## tetragonal NaBiHf2O6 in #121
MACE-MPA-0+D3(BJ) (machine-learned potential) results
remark: without LO-TO splitting
highest optical phonon frequency at Γ: 802 cm^-1

## hexagonal Zn2PI in #187
PET-OMAD-S (machine-learned potential) results
remark: without LO-TO splitting
highest optical phonon frequency at Γ: 235 cm^-1

## tetragonal HfZn2Ge in #123
PET-OMat-S (machine-learned potential) results
remark: without LO-TO splitting
highest optical phonon frequency at Γ: 200 cm^-1

## trigonal ordered AlAs0.5Sb0.5 in #156
r2SCAN meta-GGA results
remark: without LO-TO splitting
highest optical phonon frequency at Γ: 374 cm^-1